Simulation summary

formula  case  method  hole eff. mass (directional harmonic avg.) [m_e]
brucite MgH2O2  nanosheet, 5 monolayers  PBE+D3(BJ)  1.026